B2GP-PLYP-D3(BJ)//ωB97X-D3(BJ) predicts that the gas-phase dissociation TeMe(SiH3) → TeMe + SiH3 (remark: not checked against measurements) has a dissociation energy at 0 K of 2.59 eV.
PBE0-D3(BJ)//ωB97X-D3(BJ) predicts that the loss of CHF₂ from C₂HF₅ to give CF₃ in the gas phase (parent molecule: pentafluoroethane) (remark: not checked against measurements) has a dissociation energy at 0 K of 3.85 eV.
PBE0-D3(BJ)//ωB97X-D3(BJ) predicts that cleavage of the WO₂H–H bond in gas-phase WO₂H₂ (remark: not checked against measurements) has a dissociation energy at 0 K of 3.34 eV.
r²SCAN-D4//ωB97X-D3(BJ) predicts that the gas-phase dissociation SiMeCl2 → SiCl2 + CH3 (remark: not checked against measurements) has a dissociation energy at 0 K of 2.13 eV.
CCSD(T)//ωB97X-D3(BJ) predicts that the gas-phase dissociation GeH2(OMe) → GeH(OMe) + H (remark: not checked against measurements) has a dissociation energy at 0 K of 1.75 eV.
ωB97M-V//ωB97X-D3(BJ) predicts that gas-phase ZrO homolysis to Zr and O (remark: not checked against measurements; a ground state's spin is unsure; spin-contaminated; an atom's spin-orbit lowering may be too small) has a dissociation energy at 0 K of 7.60 eV.
PBE0-D3(BJ)//ωB97X-D3(BJ) predicts that cleavage of the SbI–I bond in gas-phase SbI₂ (remark: not checked against measurements) has a dissociation energy at 0 K of 2.12 eV.
B2GP-PLYP-D3(BJ)//ωB97X-D3(BJ) gives the gas-phase dissociation TiCl3(OEt) → TiCl3 + OEt (remark: not checked against measurements; a structure keeps a stray imaginary mode) a dissociation energy at 0 K of 4.32 eV.
PBE0-D3(BJ)//ωB97X-D3(BJ) predicts that the gas-phase bond cleavage of CH₂=CHCN giving CHCHCN + H (parent molecule: acrylonitrile) (remark: not checked against measurements) has a dissociation energy at 0 K of 4.68 eV.
ωB97M-V//ωB97X-D3(BJ) gives cleavage of the BFBr–Br bond in gas-phase BFBr₂ (remark: not checked against measurements) a dissociation energy at 0 K of 4.32 eV.
B2GP-PLYP-D3(BJ)//ωB97X-D3(BJ) predicts that the gas-phase dissociation Zr(NMe2)(OH)3 → Zr(OH)3 + NMe2 (remark: not checked against measurements) has a dissociation energy at 0 K of 3.74 eV.
r²SCAN-D4//ωB97X-D3(BJ) predicts that the gas-phase dissociation GaMeI → GaMe + I (remark: not checked against measurements) has a dissociation energy at 0 K of 1.97 eV.
PBE0-D3(BJ)//ωB97X-D3(BJ) gives the gas-phase dissociation InH3(NHMe2) → InH2(NHMe2) + H (remark: not checked against measurements) a dissociation energy at 0 K of 3.05 eV.
PBE0-D3(BJ)//ωB97X-D3(BJ) predicts that the gas-phase dissociation WCl5(OiPr) → WCl5 + OiPr (remark: not checked against measurements) has a dissociation energy at 0 K of 2.87 eV.
ωB97M-V//ωB97X-D3(BJ) gives the gas-phase dissociation ZnH(OSiMe3) → ZnH + OSiMe3 (remark: not checked against measurements) a dissociation energy at 0 K of 4.57 eV.
PBE0-D3(BJ)//ωB97X-D3(BJ) gives cleavage of the AlBr–Cl bond in gas-phase AlClBr (remark: not checked against measurements) a dissociation energy at 0 K of 3.13 eV.
ωB97M-V//ωB97X-D3(BJ) gives the gas-phase dissociation VCl3(OEt) → VCl2(OEt) + Cl (remark: not checked against measurements) a dissociation energy at 0 K of 2.98 eV.
r²SCAN-D4//ωB97X-D3(BJ) gives the gas-phase dissociation SnCl2(OH) → SnCl(OH) + Cl (remark: not checked against measurements) a dissociation energy at 0 K of 1.96 eV.
CCSD(T)//ωB97X-D3(BJ) predicts that the gas-phase dissociation Zn(allyl)2 → Zn(allyl) + allyl (remark: not checked against measurements) has a dissociation energy at 0 K of 2.50 eV.
ωB97M-V//ωB97X-D3(BJ) predicts that cleavage of the CF₃S–H bond in gas-phase CF₃SH (parent molecule: trifluoromethanethiol) (remark: not checked against measurements) has a dissociation energy at 0 K of 3.86 eV.
r²SCAN-D4//ωB97X-D3(BJ) gives the gas-phase dissociation HfCl(NH3) → HfCl + NH3 (remark: not checked against measurements) a dissociation energy at 0 K of 1.19 eV.
r²SCAN-D4//ωB97X-D3(BJ) gives the gas-phase dissociation RhCp(OH2) → RhCp + H2O (remark: not checked against measurements) a dissociation energy at 0 K of 0.68 eV.
B2GP-PLYP-D3(BJ)//ωB97X-D3(BJ) gives the gas-phase dissociation Htfac → CH3C(O)CHCCF3 + OH (parent molecule: trifluoroacetylacetone (enol)) (remark: not checked against measurements) a dissociation energy at 0 K of 5.14 eV.
PBE0-D3(BJ)//ωB97X-D3(BJ) predicts that the gas-phase dissociation AlH2(iPr) → AlH2 + iPr (remark: not checked against measurements) has a dissociation energy at 0 K of 2.82 eV.
B2GP-PLYP-D3(BJ)//ωB97X-D3(BJ) predicts that the gas-phase dissociation BCl(OMe) → B(OMe) + Cl (remark: not checked against measurements) has a dissociation energy at 0 K of 3.16 eV.
r²SCAN-D4//ωB97X-D3(BJ) predicts that the loss of NH₂ from SbH₂(NH₂) to give SbH₂ in the gas phase (remark: not checked against measurements) has a dissociation energy at 0 K of 2.36 eV.
ωB97M-V//ωB97X-D3(BJ) gives the gas-phase dissociation InMe(CF3) → InMe + CF3 (remark: not checked against measurements) a dissociation energy at 0 K of 1.26 eV.
r²SCAN-D4//ωB97X-D3(BJ) gives the gas-phase dissociation Hf(NMe2)3(NEtMe) → Hf(NMe2)2(NEtMe) + NMe2 (remark: not checked against measurements) a dissociation energy at 0 K of 3.87 eV.
PBE0-D3(BJ)//ωB97X-D3(BJ) gives cleavage of the AlI₂–Br bond in gas-phase AlBrI₂ (remark: not checked against measurements) a dissociation energy at 0 K of 4.02 eV.
PBE0-D3(BJ)//ωB97X-D3(BJ) predicts that the gas-phase dissociation GaH(OMe) → GaH + OCH3 (remark: not checked against measurements) has a dissociation energy at 0 K of 2.26 eV.
PBE0-D3(BJ)//ωB97X-D3(BJ) gives the gas-phase dissociation ZrCpH3 → ZrCpH2 + H (remark: not checked against measurements) a dissociation energy at 0 K of 2.97 eV.
PBE0-D3(BJ)//ωB97X-D3(BJ) predicts that the gas-phase dissociation SnMe3Br → SnMe2Br + CH3 (remark: not checked against measurements) has a dissociation energy at 0 K of 2.83 eV.